Simulation summary

At the PBEsol with a finer k-mesh on r2SCAN+rVV10 geometries level, a shorted capacitor of wurtzite Al0.67Sc0.33N (0001) between Pt(111) electrodes (8 cation planes thick, ordered alloy with zigzag chains of the rarer cation, fcc Pt strained to fit the film, abrupt single-domain model, with Nb in place of the metal of the electrode's first plane at its top interface, at the bottom electrode) (remark: the same calculation in r2SCAN+rVV10 missed its lab check; an electrode reconstructed; includes any change in the interface's bonding) shows a change in electron barrier height on polarisation reversal (pointing away from the electrode minus towards it) of -0.42 eV. At the spin-polarized r2SCAN+rVV10 on geometries relaxed without spin level, the Cr(001)/P4mm-PbZr₀.₅Ti₀.₅O₃(001)/Cr(001) junction in short circuit (17 cation planes thick, ending in PbO, ordered alloy, bcc Cr strained to fit the film, abrupt single-domain model) (remark: the same calculation in r2SCAN+rVV10 missed its lab check; sensitive to spin; a band edge is near the Fermi level in r2SCAN+rVV10, so carriers may spill into the film; electrons in the film probably pin an interface's barrier; includes any change in the interface's bonding) shows a change in electron barrier height on polarisation reversal (pointing away from the electrode minus towards it) of -0.15 eV. At the RPBE on r2SCAN+rVV10 geometries level, a polar Pca2_1 Hf₀.₅Zr₀.₅O₂(001) slab between the (110) faces of two molybdenum electrodes shorted together (8 cation layers thick, ordered alloy under -1% biaxial strain, bcc Mo strained to match the film, abrupt interfaces, single domain, polarization relative to cubic fluorite) (remark: the same calculation in r2SCAN+rVV10 missed its lab check; includes any change in the interface's bonding) shows a change in electron barrier height on polarisation reversal (pointing away from the electrode minus towards it) of -0.18 eV. At the spin-polarized r2SCAN+rVV10 on geometries relaxed without spin level, a ferroelectric o-phase (Pca21) Hf₀.₅Zr₀.₅O₂ (001) layer between two grounded Ti-terminated TiN (111) contacts (8 cation planes thick, ordered alloy, rock-salt TiN strained to fit the film, abrupt single-domain model, polarization counted from cubic fluorite, with 1/2 O added for each outermost cation at its top interface, at the top electrode) (remark: the same calculation in r2SCAN+rVV10 missed its lab check; electrons in the film probably pin an interface's barrier; includes any change in the interface's bonding) shows a change in electron barrier height on polarisation reversal (pointing away from the electrode minus towards it) of 0.25 eV. According to LDA on r2SCAN+rVV10 geometries, (0001)-oriented wurtzite Al₀.₆₇Sc₀.₃₃N between shorted (110)-oriented molybdenum electrodes (8 cation planes thick, ordered alloy with zigzag chains of the rarer cation, bcc Mo strained to fit the film, single domain, with Y in place of all the outermost cations at its top interface, at the bottom electrode) (remark: the same calculation in r2SCAN+rVV10 missed its lab check; an interface reacted; carriers spilled into the film in r2SCAN+rVV10, so barriers and fields reflect a pinned band edge, not the interface; includes any change in the interface's bonding) has a change in electron barrier height on polarisation reversal (pointing away from the electrode minus towards it) of -0.50 eV. According to TASK on r2SCAN+rVV10 geometries, a shorted capacitor of polar (Pca21) Hf0.5Zr0.5O2 (111) between Ru(0001) electrodes (6 cation planes thick, ordered alloy, hcp Ru strained to fit the film, abrupt single-domain model, polarization counted from cubic fluorite, with Hf in place of all the outermost cations at its top interface, at the top electrode) (remark: the same calculation in r2SCAN+rVV10 missed its lab check; includes any change in the interface's bonding) has a change in electron barrier height on polarisation reversal (pointing away from the electrode minus towards it) of -0.19 eV. According to r2SCAN+rVV10, a polar Pca2_1 Hf₀.₅Zr₀.₅O₂(001) slab between the (110) faces of two tungsten electrodes shorted together (8 cation planes thick, ordered alloy, bcc W strained to fit the film, abrupt single-domain model, polarization counted from cubic fluorite, with 1/6 O removed for each outermost cation at its top interface, at the bottom electrode) (remark: this method missed its lab check; includes any change in the interface's bonding) has a change in electron barrier height on polarisation reversal (pointing away from the electrode minus towards it) of -0.49 eV and an effective screening length of -0.037 Å. According to LDA on r2SCAN+rVV10 geometries, a shorted capacitor of polar (Pca21) Hf0.5Zr0.5O2 (001) between RuAl(110) electrodes (8 cation planes thick, ordered alloy, CsCl-type RuAl strained to fit the film, abrupt single-domain model, polarization counted from cubic fluorite) (remark: the same calculation in r2SCAN+rVV10 missed its lab check; includes any change in the interface's bonding) has a change in electron barrier height on polarisation reversal (pointing away from the electrode minus towards it) of -0.05 eV. At the PBEsol with a finer k-mesh on r2SCAN+rVV10 geometries level, a wurtzite-type ZnO(0001) capacitor with Ti-terminated TiC(111) electrodes at zero bias (slab spanning 8 cation planes, NaCl-structure TiC constrained to the film's in-plane lattice, one domain) (remark: the same calculation in r2SCAN+rVV10 missed its lab check; the electrode is strained by up to 5.7%; an interface reacted; sensitive to the k-mesh; a band edge is near the Fermi level in r2SCAN+rVV10, so carriers may spill into the film; includes any change in the interface's bonding) shows a change in electron barrier height on polarisation reversal (pointing away from the electrode minus towards it) of -1.42 eV. According to TASK on r2SCAN+rVV10 geometries, a polar Pca2_1 HfO₂(111) slab between the (0001) faces of two ruthenium electrodes shorted together (6 cation planes thick, hcp Ru strained to fit the film, abrupt single-domain model, polarization counted from cubic fluorite, with 1/2 O removed for each outermost cation at its top interface, at the bottom electrode) (remark: the same calculation in r2SCAN+rVV10 missed its lab check; includes any change in the interface's bonding) has a change in electron barrier height on polarisation reversal (pointing away from the electrode minus towards it) of -0.33 eV. According to RPBE on r2SCAN+rVV10 geometries, a wurtzite Ga₀.₆₇Sc₀.₃₃N(0001) capacitor with shorted CoAl(110) electrodes (single-domain ordered alloy film of 8 cation planes, less abundant cation in zigzag chains, atomically sharp contacts to CsCl-type CoAl strained to the film) (remark: the same calculation in r2SCAN+rVV10 missed its lab check; the electrode is strained by up to 6.6%; includes any change in the interface's bonding) has a change in electron barrier height on polarisation reversal (pointing away from the electrode minus towards it) of -0.72 eV. At the PBEsol on r2SCAN+rVV10 geometries level, WZ AlN(0001) between (0001)-oriented ruthenium plates with no voltage across them (8 cation planes thick, hcp Ru strained to fit the film, abrupt single-domain model, with 1/3 N added for each outermost cation at its top interface, at the bottom electrode) (remark: the same calculation in r2SCAN+rVV10 missed its lab check; includes any change in the interface's bonding) shows a change in electron barrier height on polarisation reversal (pointing away from the electrode minus towards it) of -0.13 eV. According to PBEsol on r2SCAN+rVV10 geometries, a shorted capacitor of wurtzite AlN (0001) between Cr(111) electrodes (8 cation planes thick, bcc Cr strained to fit the film, abrupt single-domain model) (remark: the same calculation in r2SCAN+rVV10 missed its lab check; an electrode reconstructed; includes any change in the interface's bonding) has a change in electron barrier height on polarisation reversal (pointing away from the electrode minus towards it) of -0.40 eV. At the PBEsol with a finer k-mesh on r2SCAN+rVV10 geometries level, a shorted HfO₂-based FeCAP (Pca21 phase, (001) orientation) with MoSi₂(001) electrodes terminated by silicon (8 cation planes thick, tetragonal MoSi2 strained to fit the film, abrupt single-domain model, polarization counted from cubic fluorite) (remark: the same calculation in r2SCAN+rVV10 missed its lab check; includes any change in the interface's bonding) shows a change in electron barrier height on polarisation reversal (pointing away from the electrode minus towards it) of -0.91 eV. According to PBEsol with a finer k-mesh on r2SCAN+rVV10 geometries, a wurtzite-type Zn₀.₆₇Mg₀.₃₃O(0001) capacitor with Hf-terminated HfN(111) electrodes at zero bias (8 cation monolayers, zigzag-chain minority-cation order, rs-HfN epitaxially strained to the film, single-domain state) (remark: the same calculation in r2SCAN+rVV10 missed its lab check; an interface reacted; carriers spilled into the film in r2SCAN+rVV10, so barriers and fields reflect a pinned band edge, not the interface; includes any change in the interface's bonding) has a change in electron barrier height on polarisation reversal (pointing away from the electrode minus towards it) of 0.73 eV. According to PBEsol with a finer k-mesh on r2SCAN+rVV10 geometries, a ferroelectric o-phase (Pca21) Hf₀.₅Zr₀.₅O₂ (001) layer between two grounded N-terminated ZrN (111) contacts (thickness: 8 cation planes, alloy: ordered, electrodes: ZrN (B1) strained to the film, model: abrupt single-domain, P reference: cubic fluorite) (remark: the same calculation in r2SCAN+rVV10 missed its lab check; the electrode is strained by up to 6.7%; an electrode reconstructed; includes any change in the interface's bonding) has a change in electron barrier height on polarisation reversal (pointing away from the electrode minus towards it) of -0.48 eV. At the r2SCAN+rVV10 level, a polar Pca2_1 HfO₂(001) slab between the (110) faces of two tungsten electrodes shorted together (8 cation planes thick, bcc W strained to fit the film, abrupt single-domain model, polarization counted from cubic fluorite, with 1 O removed for each outermost cation at its top interface, at the top electrode) (remark: this method missed its lab check; includes any change in the interface's bonding) shows a change in electron barrier height on polarisation reversal (pointing away from the electrode minus towards it) of 1.03 eV and an effective screening length of 0.087 Å. According to r2SCAN+rVV10, the Fe(001)/P4mm-PbTiO₃(001)/Fe(001) junction in short circuit (17-cation-layer film, TiO₂ termination, bcc-Fe strained to the film lattice, abrupt monodomain model) (remark: this method missed its lab check; carriers spilled into the film in r2SCAN+rVV10, so barriers and fields reflect a pinned band edge, not the interface; electrons in the film probably pin an interface's barrier; includes any change in the interface's bonding) has a change in electron barrier height on polarisation reversal (pointing away from the electrode minus towards it) of 0.42 eV. According to TASK on r2SCAN+rVV10 geometries, a short-circuited Rh(111)/Hf₀.₅Zr₀.₅O₂(111)/Rh(111) capacitor with the film in the ferroelectric Pca2_1 phase (thickness = 10 cation planes, ordered alloy configuration, misfit strain applied to the fcc Rh electrodes, abrupt interfaces and a single domain assumed, polarization w.r.t. nonpolar cubic fluorite) (remark: the same calculation in r2SCAN+rVV10 missed its lab check; includes any change in the interface's bonding) has a change in electron barrier height on polarisation reversal (pointing away from the electrode minus towards it) of -0.11 eV. According to r2SCAN+rVV10, (0001)-oriented wurtzite Ga₀.₆₇Sc₀.₃₃N between shorted (111)-oriented silver electrodes (8 cation monolayers, chemically ordered with zigzag rows of the minor cation, single-domain state, abrupt contacts to fcc Ag strained onto the film) (remark: this method missed its lab check; includes any change in the interface's bonding) has a change in electron barrier height on polarisation reversal (pointing away from the electrode minus towards it) of 0.79 eV and an effective screening length of 0.032 Å.